DFT results

compound & space group & case & functional & remark & min. optical phonon freq. at Γ (imag. as negative) [cm-1] \\
\hline
Ti3Pb & Cmcm & - & PET-OMat-S (machine-learned potential) & - & 27.12 \\
KTlBa2Br6 & R3 & - & PET-OMAD-S (machine-learned potential) & - & 28.81 \\
HfTaW2Ge2 & P4mm & - & PBEsol & - & 76.41 \\
TaRuCo2 & P4/mmm & +1.2% uniaxial strain along [100] & PBEsol & - & 141.5 \\
CsPbH & P21/m & - & r2SCAN & - & 44.01 \\
V5Pd & P4/mmm & - & PET-OMAD-S (machine-learned potential) & - & 68.92 \\
GeSiO4 & F-43m & - & PBEsol & - & -126.3 \\
HfFe4Zn2Ge & P4/mmm & - & PBEsol & doubtful: it relaxed to a cell whose proportions differ from the given one's by over 8% & 97.09 \\